Calculated properties

At the G₀W₀@r2SCAN, before the exciton level, Ba2AgO2Cl in R-3m shows a theoretical G0W0 band gap without excitonic effects of 4.43 eV.
At the G₀W₀@r2SCAN, before the exciton level, Ba2AgF7 in C2/m shows a theoretical G0W0 band gap without excitonic effects of 4.19 eV.
According to G₀W₀@r2SCAN, before the exciton, CsAu(OH)2 in P1 has a theoretical G0W0 band gap without excitonic effects of 6.15 eV.
According to G₀W₀@r2SCAN, before the exciton, CdZn(SCN)4 in C2 has a theoretical G0W0 band gap without excitonic effects of 6.83 eV.
At the G₀W₀@r2SCAN, before the exciton level, CsGaS2-mC16 shows a theoretical G0W0 band gap without excitonic effects of 5.21 eV.
At the G₀W₀@r2SCAN, before the exciton level, HgInAlS4 in I-4 shows a theoretical G0W0 band gap without excitonic effects of 2.96 eV.
At the G₀W₀@r2SCAN, before the exciton level, pyrochlore Sc2Ge2O7 shows a theoretical G0W0 band gap without excitonic effects of 6.44 eV.
At the G₀W₀@r2SCAN, before the exciton level, CsMoAsO6 in Ima2 shows a theoretical G0W0 band gap without excitonic effects of 3.80 eV.
At the G₀W₀@r2SCAN, before the exciton level, NaGaOSe in P63/m shows a theoretical G0W0 band gap without excitonic effects of 4.75 eV.
According to G₀W₀@r2SCAN, before the exciton, β-GaS in P63/mmc has a theoretical G0W0 band gap without excitonic effects of 3.03 eV.
According to G₀W₀@r2SCAN, before the exciton, TlInCl2 in P21/m has a theoretical G0W0 band gap without excitonic effects of 2.95 eV.
At the G₀W₀@r2SCAN, before the exciton level, CsF3 in R-3m shows a theoretical G0W0 band gap without excitonic effects of 6.42 eV.
At the G₀W₀@r2SCAN, before the exciton level, CsPb2Nb3O10 in Pmc21 shows a theoretical G0W0 band gap without excitonic effects of 3.34 eV.
According to G₀W₀@r2SCAN, before the exciton, beta-MgMoO4 has a theoretical G0W0 band gap without excitonic effects of 6.45 eV.
According to G₀W₀@r2SCAN, before the exciton, NaPdPCl6 in P-1 has a theoretical G0W0 band gap without excitonic effects of 4.15 eV.
At the G₀W₀@r2SCAN, before the exciton level, GeF3 in P21 shows a theoretical G0W0 band gap without excitonic effects of 7.89 eV.
At the G₀W₀@r2SCAN, before the exciton level, NaSiC2 in P-3m1 shows a theoretical G0W0 band gap without excitonic effects of 2.44 eV.
According to G₀W₀@r2SCAN, before the exciton, In2(BF4)F in P-1 has a theoretical G0W0 band gap without excitonic effects of 4.90 eV.
According to G₀W₀@r2SCAN, before the exciton, RbIO3 in R3m has a theoretical G0W0 band gap without excitonic effects of 5.11 eV.
According to G₀W₀@r2SCAN, before the exciton, CaB4O7 in Pmn21 has a theoretical G0W0 band gap without excitonic effects of 10.65 eV.
According to G₀W₀@r2SCAN, before the exciton, CsAuS in Cmcm has a theoretical G0W0 band gap without excitonic effects of 3.41 eV.
At the G₀W₀@r2SCAN, before the exciton level, MgTi5As2O16 in Cmmm shows a theoretical G0W0 band gap without excitonic effects of 3.50 eV.
At the G₀W₀@r2SCAN, before the exciton level, orthorhombic NaOH shows a theoretical G0W0 band gap without excitonic effects of 6.88 eV.
According to G₀W₀@r2SCAN, before the exciton, Na2HgSiS4 in I-4 has a theoretical G0W0 band gap without excitonic effects of 3.82 eV.
At the G₀W₀@r2SCAN, before the exciton level, CsInSiF6 in F-43m shows a theoretical G0W0 band gap without excitonic effects of 8.36 eV.